Calculated properties

We ran HISS on H_i in amorphous InGaZnO4 generated with a cooling rate of 3 K/ps (per-site values, averaged) (remark: a learned potential made the glass; not checked against measurements) and found that its (+1/-1) CTL below the CBM (hydridic H only at charge -1) is -0.59 eV.
When N on O's site in amorphous In-Ga oxide (In:Ga = 1:5) (at an O site originally bonded to Ga at 1.87 Å, Ga at 1.91 Å, Ga at 1.92 Å) is calculated with HSE06 (relaxed in HSE06) (remark: a learned potential made the glass; not checked against measurements, and a related check on crystals missed; the RPA puts such levels lower in energy; one site in one model), the charge-state transition level (+/-) under the CBM is 0.73 eV.
We ran r2SCAN on interstitial O in amorphous In-Ga-Zn oxide (In:Ga:Zn = 2:1:2) (at a site where it rests at charge 0 as a peroxide ion, with O bonded to Zn at 1.99 Å, Zn at 1.99 Å, and O bonded to Zn at 1.96 Å, In at 2.24 Å) (remark: a learned potential made the glass; not checked against measurements, and a related check on crystals missed; a single hole may be bound too weakly; one site in one model; a lower form of another sort isn't counted) and found that its charge-state transition level (0/-) under the CBM is 0.01 eV, its charge-state transition level (-/2-) under the CBM is 0.94 eV, its charge-state transition level (0/-) referenced to the VBM is 1.25 eV and its charge-state transition level (-/2-) referenced to the VBM is 0.31 eV.
We ran DD-PBE0 on N_O in amorphous In-Ga-Zn-O (In:Ga:Zn = 1:3:2) (on a threefold-coordinated O site with Ga (1.86, 1.89 Å) and In (2.19 Å) neighbors in the pristine host) (remark: a learned potential made the glass; not checked against measurements, and a related check on crystals missed; a single hole may be bound too weakly; one site in one model) and found that its charge-state transition level (0/-) under the CBM is 2.21 eV and its charge-state transition level (0/-) referenced to the VBM is 1.75 eV.
When the O-site N dopant in a-In2O3 (O site originally coordinated by four In atoms at 2.12, 2.13, 2.26 and 2.36 Å) is calculated with HSE06 (remark: a learned potential made the glass; not checked against measurements, and a related check on crystals missed; a single hole may be bound too weakly; one site in one model), the charge-state transition level (+/0) under the CBM is 0.32 eV, the charge-state transition level (0/-) under the CBM is 0.65 eV, the charge-state transition level (+/0) referenced to the VBM is 1.56 eV and the charge-state transition level (0/-) referenced to the VBM is 1.23 eV.
When F on O's site in amorphous In-Ga-Zn oxide (In:Ga:Zn = 1:2:1) (at an O site originally bonded to Ga at 1.85 Å, Zn at 1.94 Å, In at 2.27 Å) is calculated with DD-PBE0 (remark: a learned potential made the glass; not checked against measurements; one site in one model), the charge-state transition level (+/-) under the CBM is -0.23 eV.
When an interstitial O2 molecule in a-InGaO with In:Ga = 1:2 (site beside a cavity, triplet O2 when q = 0, no metal–O bond at either end) is calculated with r2SCAN (remark: a learned potential made the glass; not checked against measurements, and a related check on crystals missed; one site in one model), the charge-state transition level (0/2-) under the CBM is 0.72 eV, the charge-state transition level (0/-) under the CBM is 0.91 eV and the charge-state transition level (-/2-) under the CBM is 0.53 eV.
We ran HSE06 (relaxed in HSE06) on the N-for-O substitution in amorphous In-Ga oxide with 2 In to every 1 Ga (original O-site coordination: 1 Ga + 3 In at 1.90, 2.14, 2.20 and 2.43 Å, respectively) (remark: a learned potential made the glass; not checked against measurements, and a related check on crystals missed; the RPA puts such levels lower in energy; one site in one model) and found that its charge-state transition level (+/-) under the CBM is 0.66 eV.
We ran HSE06 (relaxed in HSE06) on H interstitial in amorphous In-Ga-O (In:Ga = 3:1) (180-atom supercell, sample 7) (remark: a learned potential made the glass; not checked against measurements; the RPA puts such levels lower in energy) and found that its charge transition level ε(+1/-1) below the CBM using the lowest-energy site of each charge state (-1 state restricted to the hydride) is -1.12 eV and its CTL (+1/-1) depth from the CBM, most stable site at each charge is -0.78 eV.
When a single H substituting for one O in amorphous Ga–Zn oxide of composition Ga:Zn = 1:1 (4 sites averaged, local shell Ga1Zn3) is calculated with HSE06 (remark: a learned potential made the glass; not checked against measurements; the RPA puts such levels lower in energy; some of its traps are shallow in r2SCAN, and may ionise in a larger cell), the charge-state transition level (+/-) under the CBM is -0.33 eV and the thermodynamic transition level ε(+1/-1) measured downwards from the CBM, after any downhill hop in each charge state is -0.38 eV.
We ran HSE06 (relaxed in HSE06) on interstitial H in amorphous In-Ga-Zn oxide (In:Ga:Zn = 2:3:1) (174-atom sample no. 8) (remark: a learned potential made the glass; not checked against measurements; the RPA puts such levels lower in energy) and found that its charge transition level ε(+1/-1) below the CBM using the lowest-energy site of each charge state (-1 state restricted to the hydride) is -0.74 eV and its CTL (+1/-1) depth from the CBM, most stable site at each charge is -0.42 eV.
We ran r2SCAN on Cl on O's site in amorphous In-Zn oxide (In:Zn = 1:3) (at an O site originally bonded to In at 2.08 Å, In at 2.11 Å, Zn at 2.15 Å, In at 2.35 Å) (remark: a learned potential made the glass; not checked against measurements; one site in one model; in a larger cell the conduction band may take its electrons) and found that its charge-state transition level (+/-) under the CBM is -1.60 eV.